Calculations on Si hopping along Si⁰-Si²⁺-O at a Si(110)/SiO2 interface, model D (entry 25: Si-Si 2.35 Å, Si-O-Si 134°) at -0.1% strain with hybrid DFT (HSE06) yield a form. energy w.r.t. the atom in c-Si of 2.59 eV, an energy change ΔE of the diffusion jump of 0.970 eV and an Em of 1.25 eV.